r2SCAN+U gives CaCu<sub>3</sub>O<sub>12</sub>SnTc<sub>3</sub> (R-3) (remark: the magnetic order is undecided) a magnetic moment per atom of 0.0 μ_B/atom.

r2SCAN gives BaSnNbN3 (Cc) a magnetic moment per atom of 0.0 μ_B/atom.